Computed values

- Sr7Tl6Br2 in Cmmm, no. 65: r2SCAN+rVV10 plasma frequency anisotropy (ω_p,max − ω_p,min) 4.72 eV
- SrNi3Ge2 in P6_3/mmc, no. 194: derived from a sum over the Fermi surface (r2SCAN on LDA's structure, without spin-orbit coupling) plasma frequency anisotropy (ω_p,max − ω_p,min) 4.76 eV
- SrInI in P-3m1, no. 164: r2SCAN+rVV10 plasma frequency anisotropy (ω_p,max − ω_p,min) 1.89 eV
- Cs3In4Bi4 in I4/mmm, no. 139: r2SCAN+rVV10 plasma frequency anisotropy (ω_p,max − ω_p,min) 3.84 eV